Computed values

Within PBEsol, In₄Ga₂P₃As₃ in P3m1 is found to have a single-crystal elastic constant C44 of 28.45 GPa, a ν_VRH of 0.285, a Vickers hardness (empirical model) of 4.825 GPa, a longitudinal sound velocity v_l (polycrystalline) of 4.573 km s⁻¹, a transverse wave speed c_T in a polycrystalline solid of 2.507 km s⁻¹ and a Debye temperature derived from elastic moduli of 284.8 K.